Computed values

Q: What does DFT-LDA give for perovskite-type PbTiO₃ ((111) film at 0% biaxial strain, space group Cm, pseudocubic axes a ≤ b ≤ c) (remark: the same calculation in r2SCAN+rVV10 missed its lab check; the cell is polar, so this may be a frozen ferroelectric's response; r2SCAN+rVV10 missed a lab check of how strain shifts anatase's soft mode)?
A: The soft-mode frequency along a is 49 cm-1, the soft-mode frequency along b is 49 cm-1, the soft-mode frequency along c is 58 cm-1, the soft-mode share of the ionic permittivity along a is 0.53, the soft-mode share of the ionic permittivity along b is 0.53 and the soft-mode share of the ionic permittivity along c is 0.26.

Task: estimate the r²SCAN + harmonic transition-state theory result for V_O near the m-HfO₂(001)/a-SiO₂ interface (0.5 Å into the monoclinic HfO2 from interface 2, total charge +2, reaction: H in the O vacancy + H on a nearby anion → the vacancy + H2) (remark: one path at one site in one model; an end point may not be fully relaxed; more than one step, with one saddle converged; the path dips below its start; only H's modes are counted, with one too many at the saddle; no tunnelling; not checked against measurements).
Answer: kinetic isotope effect on the forward rate, hydrogen over deuterium (at 125 °C) 1.1 and kinetic isotope effect on the forward rate, hydrogen over deuterium (at 400 °C) 1.0